First-principles data

| Crystal | Case | Theory | Remark | G_ads (harmonic), 10 Pa, 200 °C [eV] | G_ads (harmonic), 10 Pa, 300 °C [eV] | G_ads (harmonic), 10 Pa, 400 °C [eV] |
|---|---|---|---|---|---|---|
| AlH2(acac) adsorbed on Mo(110) | acac: acetylacetonate | RPBE//rev-vdW-DF2 | the same calculation in rev-vdW-DF2 missed its lab check on binding energies; some starts fell apart, so it may be short-lived | 0.02 | 0.34 | 0.65 |